crystal	space group	method	absolute value of the piezoelectric charge constant d_33 along the c axis [pC/N]
lithium tantalum tungsten oxide LiTaWO6	R3, No. 146	r²SCAN, for one domain at 0 K	9.5